Simulation summary

Compound, Symmetry, Case, Theory, Result
tetragonal spinel LiZnNbO4, -, "(100)-oriented surface, top layer a half-occupied layer of Li, then 2 O", DFT-r2SCAN, outer atoms move out from slab middle (Li) -0.08 Å
ScZrIn, "P63/mmc, no. 194", "(11-20)-oriented surface, top layer ScZrIn, then ScZrIn", DFT-r2SCAN, outer atoms move out from slab middle (Sc) 0.10 Å; outer atoms move out from slab middle (Zr) -0.23 Å; outer atoms move out from slab middle (In) 0.04 Å
Co3TeO8, "R-3m, no. 166", -, r²SCAN+U+rVV10, magnetisation 0.092 T; spin polarisation at Fermi level -100 %
Y2Ti2Ge2N, "I4/mmm, no. 139", "(001)-oriented surface, top layer Y, then Ge", DFT-r2SCAN, work function 2.7 eV
Ba2CaTe3, "P-3m1, no. 164", "I substitutional on Te, Wyckoff position 2d (1/3, 2/3, 0.86)", r²SCAN+rVV10 with HSE06 band edges, transition level above valence band (+1/0) 2.14 eV; transition level below conduction band (+1/0) 0.04 eV
polar orthorhombic HfO2, "Pca21, no. 29", complex formed by a Si substitutional on Hf and a Si substitutional on Hf, DFT-HSE06, transition level above valence band (+1/0) 1.10 eV; transition level below conduction band (+1/0) 4.98 eV; transition level above valence band (0/-2) 4.53 eV; transition level below conduction band (0/-2) 1.55 eV
rutile GeO2, -, "diffusion of interstitial As, 5+ charge state", DFT-r2SCAN, migration barrier (along [1 0 0]) 1.40 eV; upper bound on the migration barrier (within the (0 0 1) plane) 2.07 eV; upper bound on the migration barrier (in all three dimensions) 2.08 eV
BiMnVO5, "P-1, no. 2", "(010)-oriented surface, top layer O, then V", r²SCAN+U, calculated gap at face 2.14 eV